Calculated properties

## PtGaO4 (space group Cmmm, No. 65)
DFT (r2SCAN) results
remark: the magnetic order is undecided
maximum local moment m_max: 0.18 μ_B
magnetisation μ0M: 0.00 T
abs(P(EF)): 0.00 %
ferromagnetic stabilization energy relative to the lowest competing magnetic order: -2 meV per magnetic atom

## spinel LiTi2O4 (space group Fd-3m)
DFT (r2SCAN) results
remark: the magnetic order is undecided
maximum local moment m_max: 0.20 μ_B
magnetisation μ0M: 0.09 T
abs(P(EF)): 23 %
ferromagnetic stabilization energy relative to the lowest competing magnetic order: 4 meV per magnetic atom

## Bi4RhGe5O18 (space group Pm, No. 6)
DFT (r2SCAN) results
maximum local moment m_max: 1.32 μ_B
magnetisation μ0M: 0.08 T

## La2Rh6P (space group Fm-3m, No. 225)
DFT (r2SCAN) results
remark: the magnetic order is undecided
maximum local moment m_max: 0.14 μ_B
magnetisation μ0M: 0.06 T
abs(P(EF)): 0.00 %
ferromagnetic stabilization energy relative to the lowest competing magnetic order: 1 meV per magnetic atom